At the r2SCAN+rVV10 level, the reaction Ge-Ge + NH3 → Ge-NH2 + H-Ge of one molecule with one Ge-Ge bond in non-crystalline GeSe (at one 2.5 Å bond picked for a low transition state, with the attacked Ge bonded to 4 Ge, and the leaving Ge to 3 Se and 1 Ge at angles of 92°, 93° and 148° to the bond, with the molecule beside it, before it reacts) (remark: a learned potential made the glass) shows a distance from the attacked Ge to the leaving Ge of 2.56 Å, a distance from the attacked Ge to the molecule's N of 2.12 Å, a distance from the molecule's N to the transferred H of 1.03 Å and a distance from the leaving Ge to the transferred H of 3.07 Å.